With r2SCAN, we obtain for rhombohedral Ca2Zn15Ga2 (space group R-3m) a mean Bader charge (Ca) of 1.35 e, a mean Bader charge (Zn) of -0.15 e and a mean Bader charge (Ga) of -0.22 e. With r2SCAN, we obtain for monoclinic TaNb10 (space group C2/m) a formation energy of 0.0 eV/atom. With r2SCAN+U, we obtain for monoclinic BaCaFe4O7 (space group Cc) an electrons per atom (filled shells, Ba 5p) of 5.9, a band centre from the valence band top (filled shells, Ba 5p) of -12.59 eV, an electrons per atom (filled shells, Fe 3d) of 6.0, a band centre from the valence band top (filled shells, Fe 3d) of -4.85 eV, an electrons per atom (filled shells, O 2p) of 5.2 and a band centre from the valence band top (filled shells, O 2p) of -3.80 eV. Calculations on the 119Sn Mössbauer resonance in monoclinic Sr2InSn3 (space group Cm) with r2SCAN yield a mean isomer shift against CaSnO3 or SnO2 of 2.27 mm/s. With r2SCAN, we obtain for monoclinic CaYSc2Se4 (space group P2/m) a nearest neighbours (Sc–Se) of 2.76 Å, a nearest neighbours (Y–Se) of 2.87 Å and a nearest neighbours (Ca–Se) of 2.88 Å. With r2SCAN, we obtain for triclinic CaAl2B28 (space group P1) an elastic constant (C44) of 213 GPa, an elastic constant (C55) of 209 GPa, an elastic constant (C66) of 204 GPa, an elastic constant (C14) of -30.1 GPa, an elastic constant (C15) of -27.2 GPa and an elastic constant (C16) of 0.2 GPa. Calculations on tetragonal SrIn6Ga2 (space group P4/mmm) with r2SCAN yield an electrons per atom (filled shells, Ga 4p) of 2.4 and a band centre from the Fermi level (filled shells, Ga 4p) of -2.99 eV. Calculations on triclinic C16H14IN3O2 (space group P1) with r2SCAN+rVV10 yield a computed least direct gap of 3.22 eV and a computed band gap with spin-orbit coupling of 3.17 eV. Calculations on Pr3Si2O8Cl (space group C2/c) with HSE06 (remark: 4f levels left out) yield a computed band gap of 6.8 eV. Calculations on monoclinic Zn2NiTeO6 (space group C2/c) with r2SCAN+U yield a quadrupole coupling size (Ni) of 1.54 MHz, a highest NQR line (Ni) of 0.825 MHz, a field gradient Vzz (Te) of 9.16 ×10²¹ V/m² and a field gradient's asymmetry (Te) of 0.11. With r2SCAN, we obtain for rhombohedral Ti4Co3Ni (space group R-3m) a volume of 13 Å³/atom. Calculations on HfNbCN (space group R3m) with r2SCAN yield a volume of 12 Å³/atom. Calculations on tetragonal Rb3Nb(O2)4 (rubidium tetraperoxoniobate) (space group I-42m) with r2SCAN with spin–orbit coupling yield a valence spin splitting of 0.00 meV and a conduction spin splitting of 0.00 meV. With r2SCAN, we obtain for rhombohedral NaY2SbO6 (space group R3) a volume of 14 Å³/atom. With r2SCAN, we obtain for Hf2TaIr (space group P4/mmm) a states at Fermi level with spin-orbit coupling of 0.78 per eV per atom and a cohesive energy with spin-orbit coupling of 6.99 eV/atom. Calculations on orthorhombic V2MnRh3 (space group Cmmm) with r2SCAN yield a volume of 14 Å³/atom.